Relaxed structures from a DFT study of the Si vacancy at the C core of the 90° Shockley partial in SiC (F-43m)

They can include metastable forms and reference structures, such as a clean host or a free molecule. Learned potentials proposed many of the starting structures, and made any amorphous part.

The defect in the dipole's cell (C288Si287, charge -3, net moment 1 μB), relaxed in r2SCAN:
575
Lattice="15.0888 -15.1411 0.0158 16.9147 15.1411 -0.0209 0 0 12.3218" pbc="T T T"
C 8.448 -7.862 0.009
Si 15.609 -7.252 0.005
C 15.643 -5.363 0.006
C 20.921 -5.395 0.008
Si 22.696 -4.784 0.026
Si 6.599 -4.692 0.008
Si 17.433 -4.734 0.007
C 17.532 -2.85 0.004
C 22.737 -2.927 0.026
C 27.827 -2.904 0.008
C 6.522 -2.8 0.003
C 12.193 -2.818 0
Si 2.869 -2.196 0.008
Si 14.036 -2.194 0.005
Si 19.344 -2.223 0.007
C 2.615 -0.308 0.031
C 14.296 -0.312 0.007
Si 0.806 0.321 0.003
Si 16.108 0.32 0
Si 6.05 0.362 0.015
C 16.286 2.21 0.002
Si 18.102 2.831 0.004
Si 12.829 2.901 0.001
C 18.161 4.729 0.003
C 23.557 4.71 0.001
C 12.869 4.766 0.005
Si 19.967 5.341 0.008
Si 25.359 5.342 0.002
Si 14.634 5.379 0.003
C 9.339 7.241 0
C 19.971 7.249 0
C 14.636 7.256 0.004
Si 11.099 7.868 0.02
Si 16.401 7.887 -0.001
Si 21.761 7.885 0.003
C 11.07 9.726 0.049
C 16.361 9.775 -0.007
C 21.73 9.793 -0.007
Si 12.812 10.37 0.005
Si 18.124 10.407 -0.01
C 18.028 12.298 -0.018
Si 10.916 0.503 0.139
Si 23.613 2.746 0.093
Si 24.48 -2.262 0.197
C 25.144 -0.491 0.498
Si 8.815 0.506 1.165
C 26.534 -0.47 1.299
C 9.408 -2.726 1.447
C 13.054 -12.929 1.54
Si 14.809 -12.296 1.546
C 14.741 -10.405 1.545
C 20.032 -10.371 1.53
Si 11.143 -9.777 1.545
Si 16.504 -9.774 1.546
C 11.146 -7.859 1.542
C 16.488 -7.89 1.545
C 21.775 -7.888 1.539
Si 18.258 -7.257 1.545
Si 12.935 -7.242 1.545
C 18.281 -5.386 1.546
C 7.549 -5.289 1.544
C 12.969 -5.342 1.546
Si 9.366 -4.656 1.506
Si 14.774 -4.725 1.547
C 20.124 -2.913 1.545
C 14.877 -2.835 1.55
Si 16.702 -2.204 1.544
Si 11.339 -2.147 1.527
C 22.158 -0.509 1.506
C 16.945 -0.321 1.535
Si 18.805 0.292 1.516
Si 30.156 0.315 1.511
C 3.262 2.227 1.531
C 13.651 2.222 1.542
C 18.981 2.19 1.534
C 8.451 2.319 1.465
Si 15.436 2.848 1.543
Si 20.843 2.771 1.538
Si 26.259 2.776 1.532
Si 4.983 2.903 1.515
Si 10.203 2.949 1.525
C 15.499 4.736 1.543
C 20.861 4.697 1.541
C 26.294 4.728 1.526
C 10.222 4.795 1.539
Si 6.698 5.402 1.508
Si 11.991 5.386 1.543
Si 17.285 5.362 1.541
C 17.292 7.257 1.539
C 22.672 7.256 1.544
Si 13.745 7.879 1.545
Si 19.076 7.884 1.538
C 13.708 9.753 1.544
C 19.04 9.785 1.533
Si 15.454 10.399 1.533
Si 20.819 10.429 1.532
C 15.365 12.283 1.519
Si 17.099 12.931 1.52
C 16.882 14.822 1.516
Si 23.545 -7.286 1.554
Si 7.546 -7.229 1.554
C 23.532 -5.447 1.566
Si 20.058 -4.765 1.551
Si 25.27 -4.801 1.629
C 3.822 -2.812 1.552
Si 21.908 -2.282 1.565
Si 26.919 -2.307 1.554
Si 5.606 -2.144 1.566
C 5.336 -0.256 1.611
C 11.758 -0.296 1.59
Si 3.478 0.343 1.562
Si 13.505 0.33 1.561
C 24.516 2.273 1.584
Si 22.678 5.312 1.561
C 11.988 7.244 1.553
C 25.221 -2.962 1.727
C 9.092 -0.274 2.893
Si 27.336 0.281 2.95
Si 8.599 -2.101 3.02
C 29.257 -0.33 3.006
Si 21.48 0.214 3.001
Si 7.58 2.947 3.014
C 7.581 4.798 3.043
Si 14.446 12.924 3.047
C 15.716 -12.927 3.085
Si 17.462 -12.288 3.09
C 12.058 -10.413 3.083
C 17.395 -10.406 3.086
Si 13.833 -9.782 3.084
Si 19.149 -9.764 3.081
C 8.446 -7.873 3.091
C 13.825 -7.884 3.084
C 19.128 -7.898 3.084
Si 15.606 -7.257 3.085
Si 20.894 -7.277 3.083
Si 10.237 -7.226 3.078
C 15.641 -5.368 3.085
C 20.893 -5.433 3.091
C 10.256 -5.294 3.069
Si 22.661 -4.838 3.104
Si 12.08 -4.7 3.085
Si 17.43 -4.738 3.085
Si 6.65 -4.637 3.09
C 22.636 -3.035 3.112
C 17.526 -2.855 3.085
C 27.839 -2.897 3.089
C 12.162 -2.801 3.096
C 6.644 -2.665 3.089
Si 2.861 -2.199 3.085
Si 14.026 -2.189 3.092
Si 19.332 -2.231 3.08
C 19.581 -0.351 3.075
C 2.622 -0.307 3.084
C 14.297 -0.307 3.114
Si 0.816 0.322 3.066
Si 10.867 0.349 3.092
Si 16.116 0.319 3.088
C 21.712 2.126 3.083
C 11.017 2.238 3.061
C 16.293 2.21 3.08
C 27.248 2.181 3.052
C 5.824 2.349 3.067
Si 23.612 2.664 3.089
Si 18.109 2.828 3.072
Si 29.022 2.82 3.054
Si 12.795 2.857 3.077
C 12.848 4.737 3.083
C 18.167 4.73 3.078
C 23.559 4.673 3.121
Si 19.974 5.341 3.077
Si 25.354 5.323 3.068
Si 9.344 5.402 3.074
Si 14.623 5.364 3.082
C 9.337 7.248 3.083
C 14.628 7.246 3.083
C 19.981 7.259 3.076
Si 11.103 7.855 3.096
Si 16.396 7.882 3.078
Si 21.777 7.899 3.079
C 11.083 9.697 3.117
C 16.357 9.77 3.073
C 21.761 9.831 3.071
Si 12.811 10.369 3.088
Si 18.12 10.404 3.07
C 18.022 12.295 3.06
Si 6.014 0.5 3.214
Si 24.289 -2.277 3.324
Si 8.106 0.511 4.25
C 23.716 -0.825 4.379
C 22.213 -0.535 4.544
C 8.44 2.319 4.549
C 13.041 -12.935 4.616
Si 14.804 -12.303 4.623
C 14.736 -10.411 4.626
C 20.03 -10.369 4.63
Si 11.144 -9.785 4.621
Si 16.501 -9.778 4.626
C 11.139 -7.87 4.619
C 16.485 -7.894 4.626
C 21.777 -7.89 4.623
Si 18.255 -7.261 4.624
Si 23.546 -7.282 4.64
Si 7.543 -7.234 4.629
Si 12.932 -7.249 4.622
C 12.968 -5.351 4.621
C 18.274 -5.391 4.628
C 7.548 -5.296 4.63
Si 20.049 -4.78 4.628
Si 9.362 -4.661 4.62
Si 14.773 -4.73 4.624
C 20.096 -2.925 4.635
C 3.804 -2.831 4.62
C 14.879 -2.842 4.626
C 9.4 -2.731 4.618
Si 21.867 -2.351 4.646
Si 26.941 -2.279 4.622
Si 16.699 -2.207 4.623
Si 5.571 -2.145 4.625
C 26.707 -0.388 4.551
C 16.939 -0.324 4.625
Si 3.416 0.333 4.643
Si 13.441 0.341 4.648
Si 18.764 0.3 4.599
Si 30.138 0.31 4.559
C 3.255 2.227 4.619
C 13.64 2.223 4.622
C 18.966 2.195 4.615
Si 15.434 2.844 4.617
Si 20.817 2.786 4.6
Si 26.33 2.794 4.618
Si 4.979 2.908 4.619
Si 10.197 2.903 4.599
C 15.497 4.734 4.621
C 20.852 4.705 4.62
C 26.281 4.711 4.612
C 10.217 4.766 4.61
Si 22.663 5.323 4.626
Si 6.7 5.399 4.595
Si 11.985 5.376 4.626
Si 17.284 5.359 4.617
C 11.984 7.238 4.636
C 17.291 7.253 4.617
C 22.666 7.26 4.625
Si 13.743 7.873 4.625
Si 19.074 7.879 4.615
C 13.709 9.745 4.623
C 19.036 9.778 4.609
Si 15.453 10.399 4.611
Si 20.813 10.419 4.609
C 15.363 12.288 4.595
Si 17.1 12.931 4.596
C 16.886 14.824 4.578
C 23.541 -5.441 4.65
Si 25.3 -4.826 4.679
C 25.298 -3.011 4.714
Si 11.294 -2.151 4.651
C 5.162 -0.282 4.68
C 11.575 -0.267 4.695
C 24.564 2.115 4.721
Si 24.968 0.244 5.052
C 7.824 -0.283 5.961
C 10.269 -5.325 6.148
Si 8.317 -2.137 6.092
C 19.593 -0.346 6.134
C 29.365 -0.337 6.118
Si 21.457 0.23 6.088
Si 27.559 0.258 6.079
C 21.686 2.142 6.147
C 5.876 2.254 6.143
Si 29.037 2.826 6.147
Si 7.59 2.934 6.102
C 7.581 4.786 6.129
Si 9.346 5.389 6.149
Si 18.123 10.407 6.149
C 18.027 12.297 6.141
Si 14.458 12.91 6.139
C 15.711 -12.928 6.166
Si 17.457 -12.287 6.169
C 12.055 -10.413 6.166
C 17.396 -10.401 6.167
Si 13.833 -9.78 6.166
Si 19.148 -9.746 6.163
C 8.442 -7.879 6.171
C 13.821 -7.883 6.165
C 19.134 -7.878 6.165
Si 15.605 -7.256 6.166
Si 20.905 -7.258 6.163
Si 10.238 -7.242 6.159
C 15.638 -5.367 6.168
C 20.92 -5.398 6.17
Si 22.698 -4.787 6.19
Si 6.598 -4.695 6.167
Si 12.087 -4.715 6.161
Si 17.428 -4.738 6.166
C 17.521 -2.852 6.17
C 22.728 -2.938 6.202
C 27.84 -2.911 6.166
C 6.521 -2.801 6.164
C 12.191 -2.822 6.162
Si 2.868 -2.196 6.168
Si 14.033 -2.197 6.165
Si 19.325 -2.23 6.163
Si 24.467 -2.203 6.199
C 2.615 -0.309 6.189
C 14.292 -0.314 6.167
Si 0.806 0.32 6.158
Si 16.1 0.319 6.154
Si 6.049 0.361 6.176
C 16.285 2.209 6.16
C 27.27 2.159 6.157
C 11.074 2.346 6.154
Si 23.545 2.739 6.202
Si 18.099 2.832 6.152
Si 12.829 2.901 6.162
C 18.16 4.728 6.16
C 23.551 4.678 6.178
C 12.869 4.766 6.167
Si 19.964 5.34 6.157
Si 25.35 5.323 6.153
Si 14.634 5.379 6.163
C 9.34 7.237 6.16
C 19.97 7.248 6.158
C 14.635 7.256 6.165
Si 11.101 7.86 6.183
Si 16.401 7.887 6.158
Si 21.759 7.883 6.159
C 11.077 9.711 6.209
C 16.36 9.774 6.153
C 21.728 9.791 6.153
Si 12.814 10.365 6.164
Si 10.916 0.502 6.299
C 25.154 -0.442 6.861
Si 8.815 0.506 7.325
C 26.641 -0.473 7.521
C 9.407 -2.729 7.608
C 8.451 2.318 7.627
C 13.058 -12.933 7.7
Si 14.813 -12.296 7.706
C 14.741 -10.405 7.706
C 20.033 -10.371 7.691
Si 11.129 -9.805 7.707
Si 16.506 -9.772 7.706
C 11.13 -7.882 7.704
C 16.491 -7.886 7.706
C 21.777 -7.887 7.7
Si 12.927 -7.254 7.706
Si 18.262 -7.251 7.705
Si 23.549 -7.288 7.713
Si 7.544 -7.232 7.713
C 23.539 -5.451 7.725
C 12.962 -5.351 7.708
C 18.288 -5.374 7.707
C 7.548 -5.293 7.704
Si 20.069 -4.755 7.707
Si 9.364 -4.66 7.666
Si 14.769 -4.729 7.709
C 20.141 -2.876 7.709
C 3.821 -2.811 7.712
C 14.871 -2.838 7.713
Si 21.928 -2.286 7.719
Si 26.939 -2.324 7.712
Si 16.692 -2.206 7.708
Si 5.606 -2.144 7.726
Si 11.337 -2.149 7.688
C 22.177 -0.392 7.669
C 16.922 -0.32 7.699
Si 3.477 0.342 7.721
Si 13.503 0.33 7.722
Si 18.752 0.305 7.677
Si 30.174 0.312 7.665
C 3.263 2.227 7.691
C 13.651 2.221 7.703
C 18.963 2.196 7.696
Si 26.266 2.724 7.703
Si 15.436 2.848 7.703
Si 20.808 2.794 7.698
Si 4.984 2.903 7.676
Si 10.204 2.948 7.686
C 15.499 4.736 7.703
C 20.851 4.706 7.703
C 26.247 4.673 7.692
C 10.222 4.794 7.7
Si 22.661 5.322 7.718
Si 6.7 5.403 7.669
Si 11.992 5.386 7.707
Si 17.284 5.362 7.701
C 11.988 7.244 7.719
C 17.292 7.257 7.7
C 22.668 7.255 7.702
Si 13.745 7.879 7.707
Si 19.075 7.884 7.697
C 13.709 9.752 7.708
C 19.039 9.785 7.693
Si 15.455 10.397 7.694
Si 20.818 10.431 7.691
C 15.367 12.282 7.682
Si 17.102 12.929 7.681
C 16.892 14.821 7.674
Si 25.277 -4.795 7.771
C 25.227 -2.955 7.826
C 5.335 -0.256 7.772
C 11.756 -0.297 7.75
C 24.38 2.127 7.809
Si 23.929 0.24 8.057
C 9.092 -0.274 9.053
Si 27.43 0.273 9.121
C 15.719 -12.926 9.245
C 12.057 -10.415 9.244
C 17.398 -10.403 9.246
Si 13.835 -9.78 9.245
Si 19.152 -9.76 9.241
C 13.825 -7.884 9.245
C 19.133 -7.891 9.244
Si 15.608 -7.255 9.246
Si 20.898 -7.272 9.242
Si 10.235 -7.229 9.241
C 15.643 -5.366 9.246
C 20.901 -5.421 9.249
C 10.255 -5.297 9.229
Si 12.078 -4.702 9.247
Si 17.433 -4.735 9.247
Si 6.65 -4.635 9.25
C 17.53 -2.85 9.246
C 6.643 -2.665 9.249
Si 2.861 -2.199 9.247
Si 19.33 -2.225 9.247
Si 8.599 -2.101 9.181
C 2.623 -0.307 9.246
C 19.548 -0.339 9.228
C 29.301 -0.331 9.172
Si 0.819 0.322 9.229
Si 21.358 0.256 9.206
C 11.018 2.238 9.222
C 16.289 2.211 9.244
C 27.258 2.176 9.214
C 5.825 2.35 9.228
Si 18.102 2.834 9.243
Si 29.034 2.823 9.214
Si 7.581 2.948 9.175
Si 12.796 2.857 9.239
C 12.849 4.737 9.246
C 18.164 4.733 9.241
C 7.583 4.799 9.204
Si 19.968 5.347 9.246
Si 25.353 5.33 9.242
Si 9.346 5.403 9.235
Si 14.623 5.364 9.244
C 9.339 7.249 9.245
C 14.629 7.246 9.246
C 19.979 7.262 9.238
Si 16.397 7.881 9.241
Si 21.773 7.906 9.239
C 16.357 9.77 9.236
C 21.76 9.835 9.23
Si 18.12 10.404 9.232
C 18.022 12.295 9.223
Si 14.451 12.919 9.214
Si 17.465 -12.287 9.25
C 8.443 -7.875 9.251
Si 22.671 -4.841 9.256
C 22.67 -3.022 9.26
C 27.838 -2.9 9.261
C 12.16 -2.802 9.258
Si 14.022 -2.19 9.255
C 14.29 -0.306 9.277
Si 10.866 0.349 9.253
Si 16.104 0.322 9.256
C 21.668 2.154 9.262
Si 23.544 2.766 9.343
C 23.548 4.696 9.28
Si 11.103 7.865 9.26
C 11.079 9.714 9.282
Si 12.814 10.369 9.253
Si 24.356 -2.338 9.409
Si 6.013 0.5 9.375
C 23.846 -0.506 9.901
Si 8.106 0.512 10.411
C 22.317 -0.509 10.587
C 26.753 -0.363 10.689
Si 30.152 0.313 10.732
C 8.441 2.32 10.71
C 16.892 14.825 10.745
C 13.048 -12.932 10.776
Si 14.809 -12.299 10.784
C 14.74 -10.406 10.785
C 20.031 -10.367 10.791
Si 11.152 -9.776 10.786
Si 16.506 -9.773 10.786
C 11.143 -7.863 10.78
C 16.49 -7.888 10.786
C 21.778 -7.886 10.783
Si 18.261 -7.254 10.785
Si 23.548 -7.279 10.799
Si 7.543 -7.227 10.793
Si 12.936 -7.245 10.784
C 18.285 -5.379 10.787
C 23.541 -5.436 10.808
C 7.548 -5.291 10.789
C 12.971 -5.347 10.782
Si 20.063 -4.766 10.789
Si 25.29 -4.802 10.844
Si 9.362 -4.659 10.781
Si 14.775 -4.727 10.786
C 20.131 -2.899 10.787
C 3.805 -2.83 10.781
C 14.881 -2.84 10.787
C 9.4 -2.729 10.779
Si 21.911 -2.333 10.788
Si 26.934 -2.256 10.791
Si 11.294 -2.15 10.813
Si 16.701 -2.204 10.788
Si 5.571 -2.144 10.787
C 5.162 -0.282 10.841
C 16.937 -0.321 10.786
Si 3.416 0.334 10.805
Si 13.44 0.342 10.813
Si 18.759 0.306 10.783
C 3.256 2.228 10.781
C 13.64 2.223 10.784
C 18.962 2.2 10.785
Si 15.433 2.845 10.783
Si 20.809 2.796 10.805
Si 26.347 2.815 10.788
Si 4.979 2.909 10.779
Si 10.198 2.904 10.76
C 15.497 4.735 10.784
C 20.85 4.713 10.789
C 26.288 4.727 10.774
C 10.217 4.767 10.771
Si 22.658 5.347 10.807
Si 6.701 5.401 10.755
Si 11.985 5.379 10.787
Si 17.284 5.36 10.783
C 11.983 7.243 10.798
C 17.291 7.254 10.78
C 22.664 7.274 10.781
Si 13.744 7.874 10.788
Si 19.074 7.881 10.78
C 13.709 9.746 10.788
C 19.036 9.779 10.772
Si 15.453 10.399 10.775
Si 20.813 10.421 10.771
C 15.362 12.288 10.762
Si 17.101 12.932 10.761
C 25.255 -2.959 10.902
C 11.574 -0.266 10.857
C 24.574 2.167 10.867
Si 24.994 0.293 11.106
C 7.825 -0.282 12.121
Si 27.547 0.284 12.241
C 15.711 -12.926 12.328
Si 17.457 -12.286 12.331
C 12.066 -10.401 12.325
C 17.396 -10.4 12.327
Si 13.839 -9.774 12.327
Si 19.149 -9.744 12.323
C 13.827 -7.877 12.326
C 19.136 -7.876 12.325
Si 20.906 -7.256 12.324
Si 10.244 -7.231 12.322
C 10.272 -5.317 12.308
Si 12.091 -4.709 12.323
Si 8.317 -2.135 12.253
C 19.636 -0.347 12.269
C 29.354 -0.332 12.285
Si 21.601 0.218 12.292
C 21.732 2.14 12.312
C 27.287 2.183 12.312
C 5.876 2.255 12.304
C 11.074 2.347 12.315
Si 29.043 2.837 12.306
Si 7.59 2.935 12.263
C 7.581 4.788 12.289
Si 9.346 5.392 12.31
Si 14.451 12.915 12.303
